crystal; symmetry; functional; result
hexagonal Mn₂CuZn₆; P6/mmm; r2SCAN + SOC; "orbital moment per Mn atom (M ∥ c) 0.008 Bohr magnetons; Mn orbital moment for magnetization along [210] 0.008 Bohr magnetons"
tetragonal Ti₄Mn₃Au; P4/mmm; r2SCAN + SOC; orbital moment per Au atom (M ∥ c) -0.001 Bohr magnetons
monoclinic KTlFeBr₅; C2/c; r2SCAN + SOC; "mL(Fe) with the spin axis along [0.29 0 1] 0.072 Bohr magnetons; orbital moment μL of Fe for b-axis magnetisation 0.060 Bohr magnetons"
orthorhombic Hf₂ZrCo; Cmcm; r2SCAN + SOC; "orbital moment per Zr atom (M ∥ c) -0.009 Bohr magnetons; local orbital moment on Zr for spin quantisation along the a axis -0.007 Bohr magnetons"
orthorhombic Mn₂Ni₅Sn; Pbam; r2SCAN + SOC; "orbital moment per Mn atom (M ∥ c) 0.015 Bohr magnetons; local orbital moment on Mn for spin quantisation along the a axis 0.017 Bohr magnetons"
Mn2FeAlO6; P1; r2SCAN + SOC; "mL(Fe) with the spin axis along [−0.23 1 −0.58] 0.021 Bohr magnetons; mL(Fe) with the spin axis along [−0.52 0.47 1] 0.022 Bohr magnetons"
Ba4MnRuO8; Cmmm; r2SCAN + SOC; "local orbital moment on Ru for spin quantisation along the a axis -0.006 Bohr magnetons; orbital moment per Ru atom (M ∥ c) -0.006 Bohr magnetons"
hexagonal MoMnGaC; P6̄m2; r2SCAN + SOC; "orbital moment per Mn atom (M ∥ c) 0.018 Bohr magnetons; local orbital moment on Mn for spin quantisation along the a axis 0.025 Bohr magnetons"
orthorhombic CrSnF₅; Immm; r2SCAN + SOC; mL(Cr) with the spin axis along [0.44 0 1] -0.028 Bohr magnetons
tetragonal FePd₁₂Bi₃; P4/mmm; r2SCAN + SOC; "orbital moment per Fe atom (M ∥ c) 0.036 Bohr magnetons; local orbital moment on Fe for spin quantisation along the a axis 0.062 Bohr magnetons"
K2FeIO6; Fm-3m; r2SCAN + SOC; "orbital moment per Fe atom (M ∥ c) 0.017 Bohr magnetons; local orbital moment on Fe for spin quantisation along the a axis 0.017 Bohr magnetons"
ZnVP2O7; P-1; r2SCAN + SOC; "mL(V) with the spin axis along [−0.08 1 −0.67] -0.029 Bohr magnetons; mL(V) with the spin axis along [1 0.04 0.32] -0.026 Bohr magnetons"